| formula | symmetry | method | mean atomic volume [Å³ per atom] |
|---|---|---|---|
| rhombohedral ordered Ba0.5Sr0.5Te | R3m | r2SCAN+D4 | 40.4 |
| monoclinic Y2NiSi2 | C2/m | PBEsol | 18.4 |